{"formula": "BP", "sg": "F-43m, No. 216", "case": "N_P at the P core of the 30° Shockley partial dislocation, Burgers vector 1/6⟨112⟩, line along ⟨110⟩, glide plane (111), core structure: glide set, with its core atoms paired along the line, one defect per 12.8 Å of line", "xc": "r²SCAN", "d_min(N–X) in bulk, X = any neighboring atom, charge state 0 [Å]": 1.70, "net charge on the nitrogen atom from Löwdin population analysis, for the bulk defect with total charge 0 [e]": -0.29, "relaxation volume in the bulk, charge state 0 [Å^3]": -12.7}